First-principles data

a-HfO2 (6.7 OH/nm²), reaction HfCl4 → HfCl3* + Cl* at a full inhibitor layer of dichlorodimethylsilane (bound by SiMe2Cl2 + H* → SiC2H6Cl* + HCl; 3.3 per nm²), lateral cell area 1.19 nm², under 10 Pa of gas by transition-state theory on rev-vdW-DF2//r2SCAN+rVV10 (remark: not checked against measurements; an unconfirmed saddle; one patch of a glass that a learned potential made; with estimated vibrations) => log10 of the rate constant of the reaction from the adsorbed state in s⁻¹ (250 °C) -9.3
bare C54 TiSi2(001) surface, H2 adsorbed on a full inhibitor layer of ethanol (bound by EtOH → C2H5O* + H*; 5.1 per nm²), 1.57 nm² supercell by transition-state theory on optB88-vdW//r2SCAN+rVV10 (remark: r2SCAN+rVV10 missed its lab check on layers' densities and losses; the reference surface relaxed to a lower form; the slab has a lower form) => log10 of the rate constant of molecular desorption in s⁻¹ (150 °C) 11.4, log10 of the rate constant of molecular desorption in s⁻¹ (250 °C) 11.3, log10 of the rate constant of molecular desorption in s⁻¹ (350 °C) 11.3, log10 of the rate constant of molecular desorption in s⁻¹ (450 °C) 11.2
wurtzite-phase ZnO(0001) hydroxylated to a coverage of 5.6 bridge-bonded OH per nm², reaction HfCl4 → HfCl3* + Cl* at a full inhibitor layer of butanethiol (bound by BuSH + OH* → C4H9S* + H2O; 5.5 per nm²), lateral cell area 1.44 nm², under 10 Pa of gas by transition-state theory on HSE06-D3(BJ)//r2SCAN+rVV10 (remark: not checked against measurements; a higher saddle may lie on the way; an unconfirmed saddle; in the adsorbed product the ligand only bridges to the surface; other bonds change too; the polar slab has an unscreened field; the product can fall back, so it assumes a further step that takes 1 s; with estimated vibrations) => log10 of the net rate per site in s⁻¹, ignoring competing reactions (150 °C) -31.1, log10 of the net rate per site in s⁻¹, ignoring competing reactions (250 °C) -27.7, log10 of the net rate per site in s⁻¹, ignoring competing reactions (350 °C) -25.4
clean ruthenium (0001) versus OH-terminated amorphous InGaZnO4 (6.9 OH/nm²), initial uptake of bis(cyclopentadienyl)ruthenium with no inhibitor, P_prec = 10 Pa by transition-state theory on rev-vdW-DF2//r2SCAN+rVV10 (no better than guessing on published processes) (remark: this method missed its lab check on sticking probabilities; first steps on ideal surfaces, not a film's selectivity; one patch of a glass that a learned potential made; the slab has a lower form; this approach missed its lab check on selectivity; uptake on Ru(0001) may be too high) => log10 of the uptake rate on Ru(0001) over that on InGaZnO4 (150 °C) 17.1, log10 of the uptake rate on Ru(0001) over that on InGaZnO4 (250 °C) 14.7, log10 of the uptake rate on Ru(0001) over that on InGaZnO4 (350 °C) 13.1
a-SiO2 (4.1 OH/nm²), reaction [C6H5O]* + Ru(EtCp)2 → EtCp* + [C6H5O]Ru(EtCp) (Ru(EtCp)2 = bis(ethylcyclopentadienyl)ruthenium) at a full inhibitor layer of phenol (bound by phenol + OH* → C6H5O* + H2O; 4.1 per nm²), less one molecule per cell,, lateral cell area 1.45 nm², under 10 Pa of gas by transition-state theory on rev-vdW-DF2//r2SCAN+rVV10 (remark: not checked against measurements; from a constrained structure, not a true saddle; one patch of a glass that a learned potential made; the final products' energy is unknown; the slab has a lower form; with estimated vibrations) => log10 of the net rate per site in s⁻¹, ignoring competing reactions (150 °C) -50.1, log10 of the net rate per site in s⁻¹, ignoring competing reactions (250 °C) -41.2, log10 of the net rate per site in s⁻¹, ignoring competing reactions (350 °C) -35.1
bare Cu(111), reaction [C4H9S]* + MoO2Cl2 → Cl* + [C4H9S]MoO2Cl at a full inhibitor layer of butanethiol (bound by BuSH → C4H9S* + ½ H2; 6.1 per nm²), less one molecule per cell,, 1.48 nm² cell, gas at 10 Pa by transition-state theory on r2SCAN+rVV10 (remark: not checked against measurements; from a constrained structure, not a true saddle; the top may be a constrained point on the way into the layer; with estimated vibrations) => log10 of the prefactor of the reaction from the adsorbed state in s⁻¹ (400 °C) 13.2
clean Pt(111), reaction C5H4N* + H2 → pyridine + H* at a full inhibitor layer of pyridine (bound by pyridine → C5H4N* + ½ H2; 4.2 per nm²), lateral cell area 1.67 nm², under 10 Pa of gas by transition-state theory on rev-vdW-DF2//r2SCAN+rVV10 (remark: r2SCAN+rVV10 missed its lab check on layers' densities and losses) => Arrhenius activation energy of the reaction from the adsorbed state (250 °C) 0.43 eV, log10 of the rate constant of the reaction from the adsorbed state in s⁻¹ (250 °C) 6.8, log10 of the reverse rate constant in s⁻¹ (250 °C) 7.1, Arrhenius activation energy of desorption of the gaseous product (250 °C) 0.82 eV, log10 of the rate constant of desorption of the gaseous product in s⁻¹ (250 °C) 9.3, log10 of the reaction probability per collision (250 °C) -6.3
amorphous Al2O3 with 7.2 OH per nm², carrying the product of O-H* + MoOF4 → O-MoOF3* + HF, reaction MoOF3* + H2 → MoHOF2* + HF, 1.11 nm² supercell by HSE06-D3(BJ)//r2SCAN+rVV10 (remark: not checked against measurements; a lower path may exist; one patch of a glass that a learned potential made; the slab has a lower form) => activation barrier (from the adsorbed state) 1.32 eV, transition-state energy (relative to the separated reactants) 1.20 eV